DFT-PBEsol predicts that the band of the antisymmetric N-C stretch of CH3 bonded to N (mixed with the rock of CH3 bonded to N; 3 modes per cell) at the reacting site after the step O-H* + Mo(NMe2)4 → O-Mo(NMe2)3* + HNMe2 on alpha-cristobalite SiO2 (101) surface carrying 4.9 × 10¹⁴ single silanols/cm² (1.6 nm² cell) (remark: such values missed their lab check in r2SCAN+rVV10; the product may have lower forms) has an ω_harm (intensity-weighted mean) of 1156 cm-1.

rev-vdW-DF2 predicts that the band of the Hf-Cl stretch of Cl bonded to Hf (the higher in wavenumber of 2 such; one mode per cell) at the reacting site before the step HfCl3* → HfCl2* + Cl* (earlier: HfCl4 dissociates at its bond to Cl) on clean (100) face of silicon with p(2×2)-ordered buckled dimers (1.2 nm² cell) has a vibrational frequency in the harmonic approximation of 383 cm-1.